First-principles data

crystal  space group  case  functional  remark  result
tetragonal Mo4FeCoB4  P4/m  -  LDA  -  electronic DOS in a window of about ±0.2 eV centered on the Fermi energy 0.596 states/eV per atom; spin polarisation of the electronic states near the Fermi level -13.44 %; maximum site-projected spin moment 2.016 μ_B
trigonal W2MoCrN4  P-3m1  -2% [0001] uniaxial strain  AM05  doubtful: the average over energy may be far from the value at the Fermi level itself, and can even change the other way  electronic DOS in a window of about ±0.2 eV centered on the Fermi energy 0.463 states/eV per atom
tetragonal lithium monoarsenide  P4/mmm  -  WC  -  electronic DOS in a window of about ±0.2 eV centered on the Fermi energy 0.249 states/eV per atom; average Fermi velocity 13.46 10⁵ m/s
tetragonal CuPbO2  P4mm  3 GPa  PBEsol  doubtful  electronic DOS in a window of about ±0.2 eV centered on the Fermi energy 0.315 states/eV per atom